trigonal W2MoSe6 (P3m1, No. 156) | r2SCAN+rVV10 | energy above the convex hull 11 meV atom⁻¹ | cohesive energy per atom 4.99 eV per atom | density 8.13 g/cm³ | ΔE_f with SOC -0.635 eV per atom
monoclinic Sr3La4O9 (Cc, No. 9), electrons as charge carriers | HSE06 + SOC | maximum PF/τ at 300 K 5.3 ×10¹⁰ W/(m K² s) | maximum PF/τ at 600 K 12 ×10¹⁰ W/(m K² s) | maximum PF/τ at 900 K 16 ×10¹⁰ W/(m K² s)